Simulation summary

Calculations on the second transition state (TS2) for breaking the Si-N bond of the Si3N4 model cluster Si(NH₂)₃-NH₂ with HF in water (no further explicit waters, etchant at 1 mol/L, associative path; at this point: Si-N breaks) with ωB97M-V/SMD//B3LYP-D4 yield a WBI(Si–N_leaving) of 0.12, an IAO partial charge of the central Si of 1.83 e and a partial charge on the leaving nitrogen from intrinsic atomic orbital analysis of -0.85 e.
With ωB97M-V/SMD//B3LYP-D4, we obtain for the second intermediate for Si-N bond breaking in Si3N4 wet etching by aqueous H₃PO₄ (cluster model SiF₃-N(SiH₃)₂) (2 further explicit waters, etchant at 1 mol/L, associative path; at this point: adduct) a WBI(Si–N_leaving) of 0.73, an IAO partial charge of the central Si of 1.96 e, a partial charge on the leaving nitrogen from intrinsic atomic orbital analysis of -1.33 e and a Si-O WBO (newly formed bond) of 0.64.
With ωB97M-V/SMD//B3LYP-D4, we obtain for the first transition state in the aqueous cleavage of the Si-N bond of Si(NH2)(OH)2-NH2 (a cluster model of silicon nitride) by HO2⁻ (keeping its O-O bond) (3 further explicit waters, etchant at 1 mol/L, associative path; at this point: Si-O forms) a WBI(Si–N_leaving) of 0.72, an IAO partial charge of the central Si of 1.83 e, a partial charge on the leaving nitrogen from intrinsic atomic orbital analysis of -1.02 e and a WBI(Si–O, forming) of 0.11.
Calculations on the fifth intermediate in the aqueous cleavage of the Si-N bond of Si(NH2)(OH)2-NHSiH3 (a cluster model of silicon nitride) by HF with H3PO4 (3 further explicit waters, etchant at 1 mol/L, its parts already together, associative path; at this point: adduct) with ωB97M-V/SMD//B3LYP-D4 yield a WBI(Si–N_leaving) of 0.48, an IAO partial charge of the central Si of 1.88 e, a partial charge on the leaving nitrogen from intrinsic atomic orbital analysis of -0.94 e and a Si-F WBO (newly formed bond) of 0.57.